Computed values

| formula | case | functional | backward pull on the departing fragment at 107.06 fs [eV/Å] | backward pull on the departing fragment at 143.96 fs [eV/Å] | backward pull on the departing fragment at 184.58 fs [eV/Å] |
|---|---|---|---|---|---|
| monoclinic HfO2(-111), starting from the bare surface, with 2 Cl put in place of O at 0.8 per nm² | recoil ejection of Hf from the surface, kick along the outward normal to the Hf atom, which has 5 Hf-O and 2 Hf-Cl bonds to the surface and lies 1.77 Å below the highest atom, 1.31 nm² cell at 0 K, one trajectory after a recoil of 25.53 eV, the departing fragment being the kicked atoms with any ligands that hung on them, less any that have broken away | r²SCAN molecular dynamics | 6.81 | 3.45 | -3.53 |